Computed values

bond cleavage in SiH2Cl2* yielding SiHCl2* and H* on the Co/Si-terminated (100) facet of CoSi decorated with Si adatoms at 13.7 nm⁻², 1.17 nm² cell by optB88-vdW//rev-vdW-DF2 (remark: the same calculation in rev-vdW-DF2 missed its lab check on clean surfaces' barriers; it binds differently on the clean surface) => ETS(covered) − ETS(clean), both relative to the gas phase 1.30 eV
hydrogen-passivated (2×1) reconstruction of the silicon (001) surface, outside the reaction site, reaction Si2H5* + H* → SiH2* + SiH4(g) (elimination from an adsorbed fragment; the group's SiH3 leaves with the other site's H, and its Si atom bonds to that site) at the two atoms of one dimer (Ge-Si2H5 and Ge-H), 2.36 nm² cell by RPBE//r2SCAN+rVV10 (remark: not checked against measurements; a lower path may exist) => activation energy (largest minimum-to-saddle rise) 2.22 eV, reverse barrier (largest rise from a minimum to a saddle) 1.13 eV
beta-Si3N4 [P63/m], Se on N's site, 2c (on the threefold axis) N site, charge -1, no free-carrier scattering, 1e20 defects/cm³, averaged over directions by PBEsol (partly with r2SCAN force constants) + T-matrix and Boltzmann transport (remark: the same calculation in r2SCAN missed its lab check on dopants that give free carriers; the defect's scattering is probably a little low; may not be converged in the phonon mesh; this method makes the pure crystal's conductivity far too high) => LTC at 300 K with the defect modelled solely by changes in interatomic force constants 87.4 W/m-K
dimerized Si(100) (2×1) fully covered by NH2/H pairs, one per dimer, with the NH2 groups in line along one side of the row, O atom (in CH2O2; bonded to H and C) of reacted HCOOH (inserted into a surface Si-Si bond), coverage 0.85 per nm² by r2SCAN ΔSCF on r2SCAN+rVV10 geometries (remark: other products may be lower) => O 1s binding energy (referenced to the vacuum level of the adsorbate-free surface, calibrated to one measured line) 536.81 eV
diffusion of the pair of substitutional Cu and a vacancy on Si sites in bulk fluorite NiSi2 by PBEsol (remark: not checked against measurements) => E_mig 1.57 eV
monoclinic zirconia [P21/c], Zr_i, net spin 1 μB at charge +1 and 0 μB at charge 0 by r²SCAN (remark: the host also self-traps holes; such values missed their lab check) => emission FWHM at 0 K for hole capture in charge state 0 0.43 eV
the aqueous cleavage of the In-O bond of In(OH)2(H2O)-OZn(OH)(H2O)2 (a cluster model of an oxide of In, Ga, Zn or Sn, such as IGZO or ITO) by HF with H3O⁺, 3 further explicit waters, etchant at 1 mol/L, its parts already together, a path on which the metal first binds the new group by ωB97M-V/SMD//B3LYP-D4 (remark: this method missed its lab check; the metal has fewer neighbors than in many solids, so may react far more easily than its film; the metal may hold too few waters; ωB97M-V's barriers on metals are below measured ones; forms with a further bridge, which can be much lower, were left out) => common logarithm of the transition-state theory (TST) rate per bond per second with 1 molar pre-associated etchant at 25 °C 4.4
In-Ga-Zn oxide (amorphous, 5:1:6 metal atomic ratio), O atom (bonded to 1 In, 1 Ga and 2 Zn; 3.01 Å from the defect) at an O vacancy holding one H (charge -1; as H on metal; the missing O was bonded to 4 Zn; nearest metals Zn at 1.8 Å, Zn at 1.9 Å, Zn at 2.1 Å, Zn at 2.1 Å and Ga at 3.5 Å) by r²SCAN (remark: not checked against measurements; a learned potential made the glass; it may ionize in a larger cell; metals trap two of the electrons, and in HSE06 such forms are almost never as stable as charge +1; without the cell's charged background, about 0.2 eV higher per unit of positive charge; with the core hole its sign may differ) => ΔEB(O 1s, initial state) with respect to the pristine-film O average 0.35 eV, initial-state O 1s core-level binding energy shift relative to the same atom in the defect-free structure -0.10 eV
pristine (111) facet of Pt, ordered monolayer of the carboxylic acid C12H24O3 (R-COOH → RCOO* + ½ H2, R = 11-hydroxyundecyl), 4.28 molecules per nm², 2 per cell by optB88-vdW on rev-vdW-DF2 geometries (remark: not checked against measurements; noisy by about 0.05 eV) => bare-substrate work function 5.99 eV
gaseous Pt(NH2)3Cp by PBE0-D3(BJ)//ωB97X-D3(BJ) (remark: a ground state's spin is unsure) => E(triplet) − E(singlet) 7.7 kJ mol⁻¹
the aqueous oxidation of the Si-P bond of SiH2(OH)-PH2 (a cluster model of phosphorus-doped silicon) by H2O2 with F⁻, 3 further explicit waters, etchant at 1 mol/L, its parts already together, multistep oxidation by ωB97M-V/SMD//B3LYP-D4 (remark: this method missed its lab check) => gas-phase electronic contribution to the activation free energy at 25 °C -44.7 kJ mol⁻¹, ΔΔG‡_solv (continuum model, 25 °C) 80.7 kJ mol⁻¹, zero-point energy contribution to the Gibbs free energy of activation at 25 °C -3.2 kJ mol⁻¹, thermal correction to ΔH‡ at 25 °C (ZPE not included) -0.2 kJ mol⁻¹, entropic barrier −TΔS‡ at 25 °C 48.8 kJ mol⁻¹
heavily doped CdTe (F-43m) with 3.12% substitution of Te by N ([N] = 4.5×10²⁰ cm⁻³), periodic array of neutral dopants, at the undoped r2SCAN+rVV10 lattice, no spin-orbit coupling by LAK on r2SCAN geometries (remark: not checked against measurements) => doping-induced shift of the lowest level of the split conduction band edge -0.232 eV, spectral weight of the lowest sublevel of the split CBM 84 %, shift of the second-lowest split CBM level upon doping 0.745 eV, spectral weight of the second-lowest level formed by splitting of the conduction band edge Ec 11 %